Simulation summary

Formula; Space group; Case; Functional; Remark; Result
Cl at a Σ17(530)[001] STGB of bcc W; -; A = 0.88 nm² per solute; DFT (PBEsol); only its sign in r2SCAN was checked against measurements; free-surface minus interface segregation energy per solute atom (Rice-Wang, negative = embrittling), with the solute at its as-cleaved surface site -4.15 eV
single Rh atom adsorbed at the B step edge (triangular microfacet) of Ir(111); -; -; DFT (PBEsol); the same calculation in r2SCAN+rVV10 missed its lab check on metal adatoms; E_ads at the step foot (vs. free atom, negative = bound) -6.388 eV
amorphous multicomponent oxide with In, Ga and Zn cations in a mole ratio of 2:2:1; -; O atom (neighbours Ga at 1.86 Å (which has 4 O), Ga at 1.88 Å (4 O), In at 2.18 Å (5 O)), non-defective cell, melt-quench realization 6, spectrum broadened by 1 eV, photon energies calibrated using the experimental ZnO peak; r2SCAN with half a core hole; "such values missed their lab check; a learned potential made the glass"; "X-ray absorption onset E_onset at the O K edge (0.25 Mb criterion) 532.40 eV; absorption-weighted mean photon energy ⟨E⟩ at the O K edge from 528 to 548 eV 539.20 eV; oxygen K-edge absorption peak energy (1st of 2 peaks) 539.1 eV; E_peak (O K-edge XAS, 2nd of 2 peaks) 546.1 eV"
o-hafnia; No. 29; pair made of nitrogen incorporated on the oxygen sublattice and fluorine incorporated on the oxygen sublattice, charge +1, spin 1/2, on the O site with 3 Hf at a mean 2.10 Å and the O site with 3 Hf at a mean 2.10 Å, about C1 symmetry, nucleus: O with 3 Hf at 2.03 to 2.17 Å, 2.63 Å from the atom with the most spin; HSE06 hybrid DFT; the electron may be partly the host's own; "isotropic part of the ¹⁷O hyperfine tensor -16.5 MHz; electron–nuclear dipolar coupling constant T for ¹⁷O (A∥ = A_iso + 2T) -7.85 MHz; quadrupolar coupling constant χ of oxygen-17 1.86 MHz; electric field gradient asymmetry parameter 0.26; spin density integrated over the atom's Voronoi cell 0.045 electrons; spin-up minus spin-down s occupation in the atom's PAW sphere 0.002 electrons"
amorphous Si3N4 with F and NH surface densities of 4.3 and 4.3 nm⁻², respectively; -; "etch step (*N)SiF3 + CF4(g) → *N(CF3) + SiF4(g) (CF4 breaking the last Si-N back bond; once the site has reacted with 2 HF), surface Si with pre-reaction bonds to F of 1.57, 1.58 and 1.58 Å and to N of 1.67 Å, of which the 1.67 Å one breaks, lateral cell area 1.16 nm²"; RPBE//r2SCAN+rVV10; "r2SCAN+rVV10 missed its lab check on barriers; a structure isn't fully relaxed; its edge-sharing tetrahedra may be unusually reactive; one patch of a glass that a learned potential made; one site of one small amorphous model; the surface is metastable, as it has a lower form"; "reaction barrier measured from the adsorbed initial state 3.79 eV; transition-state energy relative to the separated reactants 3.91 eV; reverse barrier height measured from the adsorbed product state 4.36 eV; largest forward energy span between any two states of the reaction profile, including desorption 3.91 eV"
c-indium(III) oxide; -; pair made of a missing oxygen atom and nitrogen incorporated on the oxygen sublattice, overall spin moment 1 μB when the defect charge is +2, 0 μB when it is +1, metastable arrangement when it is +1; r2SCAN meta-GGA; "one charge is never the lowest (negative U); such energies were too low in their lab check"; photon energy of vertical emission on electron capture at charge +2, if radiative 0.26 eV
Pca2₁ HfO2 with 6.25% Sc on cation sites, compensated by vacancies on 1.56% of O sites; -; (111) thin film, in-plane biaxial strain -1%, one Hf30Sc2O63 quasirandom supercell, homogeneous ferroelectric switching along the polar/spacer layer-exchange path; r2SCAN+rVV10; not checked against measurements; "switching barrier Eb 71.4 meV per formula unit; total energy change on polarization reversal with the dopant configuration frozen 13.7 meV per formula unit; spontaneous polarisation along c, taken as half the switched charge 53.0 μC/cm2; Ps (⊥ film plane) 31.2 μC/cm2"
rearranged form of amorphous InGaZnO4 with OH, then modified (OH replaced by Br: 3.4 per nm²); -; recoil ejection of Zn from the surface, kick along the outward normal to the Zn atom, which has 3 Zn-O and 1 Zn-Br bonds to the surface and lies 1.80 Å below the highest atom, 1.16 nm² cell at 0 K; r2SCAN meta-GGA; "not checked against measurements; a learned potential made the glass"; unrelaxed binding energy of Zn (cost of removal as a neutral atom, all atoms fixed) 7.41 eV
alpha-Al2O3; R-3c; La on Al's site next to Zr on Al's site, in its lowest form at each charge; DD-r2SCAN; "the supercell may bias an open shell's anisotropy; not checked against measurements"; "dE_f/dε for biaxial strain in the (001) plane, tension positive, q = 0 -1090 meV/%; strain derivative of the defect formation energy under uniaxial tension along [100], charge state 0 -385 meV/%"
H_i point defect near the interface of a-La2O3 on a-SiO2; -; 1.6 Å from interface 1 in a-La2O3, coordinated by 1 La and 1 O in the +1 charge state and by 3 La in the -1 charge state; HSE06 hybrid DFT; "one site in one model; a metastable level; the H stays a proton, with its electrons on the stack's own atoms; not converged with the cell's size; its depth differs with its charge; this method missed its lab check; includes rebonding"; "vertical CTL (-1 → 0) referenced to the VBM of a-La2O3 0.08 eV; reorganisation energy released in charge state 0 after vertical charge transition from -1 1.66 eV; mass-weighted displacement ΔQ between charge states 0 and -1 12.1 amu^½ Å"
reaction CH3OH* → CH3* + OH* on Ru(0001) precovered with 1.3 dmpd per nm²; -; 1.59 nm² cell, dmpd: 2,4-dimethylpentadienyl; harmonic transition-state theory on rev-vdW-DF2; "this method missed its lab check on clean surfaces' barriers; a structure isn't fully relaxed"; "log10 k_fwd (s⁻¹) at 200 °C -1.2; log10 k_fwd (s⁻¹) at 300 °C 1.6; log10 k_fwd (s⁻¹) at 400 °C 3.6; log10 of the reverse rate coefficient in s⁻¹ per surface site at 300 °C, for unit coverages of the reacting species -6.1; log10 of the reactive sticking coefficient at 300 °C, neglecting site blocking by the layer -9.4"
Pbca-ZrO2 (antipolar orthorhombic polymorph); -; in-plane cell vectors of the polar phase's (011) plane scaled by -3% biaxial strain, own orientation of lowest energy; DFT (PBEsol); not checked against measurements; "min(apc, bpc, cpc) 5.039 angstrom; intermediate-length cell edge in the pseudocubic setting 5.060 angstrom; pseudocubic long-axis length 5.099 angstrom"